First-principles data

LAK on r2SCAN geometries run on a-InGaZnO4 cooled at a rate of 3 × 10¹² K/s, Zn atom (bonded to 4 O; 3.85 Å from the defect) at interstitial H (charge +1; as a hydroxyl; nearest metals Zn at 2.4 Å, Zn at 2.5 Å, In at 2.7 Å, Ga at 2.7 Å and Zn at 2.8 Å) (remark: such values missed their lab check; a learned potential made the glass; includes a lasting rearrangement of the glass) finished: quadrupole coupling C_Q of ⁶⁷Zn = 14.4 MHz
LAK on r2SCAN geometries run on amorphous In-Ga-Zn oxide (In:Ga:Zn = 5:1:3), Zn atom (bonded to 4 O; 2.42 Å from the defect) at interstitial H (charge +1; as a hydroxyl; nearest metals Zn at 2.4 Å, In at 2.7 Å, In at 2.9 Å, In at 2.9 Å and In at 2.9 Å) (remark: such values missed their lab check; a learned potential made the glass; includes a lasting rearrangement of the glass) finished: quadrupole coupling C_Q of ⁶⁷Zn = -16.9 MHz
HSE06 on r2SCAN geometries run on amorphous In-Ga-Zn-O (In:Ga:Zn = 1:1:4), Zn atom (bonded to 4 O at 1.93 to 2.14 Å), quenched structure 1, no defects (remark: such values missed their lab check; a learned potential made the glass) finished: quadrupole coupling C_Q of ⁶⁷Zn = 33.5 MHz
HSE06 on r2SCAN geometries run on amorphous In-Ga-Zn-O (In:Ga:Zn = 4:1:1), Zn atom (neighbours O at 1.96, 2.04 and 2.04 Å; H at 1.75 Å; nearest metal In at 3.01 Å; 1.75 Å from the defect) at an O vacancy holding two H (charge 0; as two H on metals; the missing O was bonded to 2 In, 1 Ga and 1 Zn; nearest metals Ga at 2.0 Å, In at 2.4 Å, Zn at 2.4 Å, In at 2.5 Å and In at 3.2 Å) (remark: such values missed their lab check; a learned potential made the glass) finished: quadrupole coupling C_Q of ⁶⁷Zn = -16.9 MHz, field-gradient asymmetry η = 0.70